DFT results

Formula  Symmetry  System  Theory  Remark  Result
WC  P-6m2  Ge migration by the interstitial mechanism  optB86b-vdW on r²SCAN geometries  not checked against measurements  migration barrier (within the (001) plane) 1.54 eV; upper bound on the migration barrier (in all three dimensions) 5.00 eV; solution energy at the highest saddle (against bulk Ge) 10.34 eV; energy of the true interstitial above the lowest form, where it takes a host atom's site 0.34 eV; migration barrier as a true interstitial, never resting on a host atom's site 4.56 eV
In-Ga-Zn oxide (amorphous, 2:3:1 metal atomic ratio)  -  O atom (bonded to 1 In and 2 Ga at 1.85 to 2.23 Å), undefected host, quenched structure no. 4  LAK on r²SCAN geometries  such values missed their lab check; a learned potential made the glass  quadrupole coupling C_Q of ¹⁷O 4.28 MHz